According to PBEsol, MgZr2Rh (P4mm) has an average volume per atom of 19.2 Å³/atom.
At the r2SCAN+D3(BJ) level, Y₂GeBr₂ (#166) shows an average volume per atom of 28.7 Å³/atom.
According to r2SCAN, BeZn₃S₄ (#215) has a density of 3.805 g/cc, a nearest-neighbor distance averaged over all atoms of 2.213 Å, an a of 5.259 Å and a ⟨d⟩ from the Be site to its 4 NNs of 2.147 Å.
According to TASK, CaCuN (#131) (remark: doubtful) has a hole conductivity effective mass (directional harmonic mean) of 1.542 mₑ.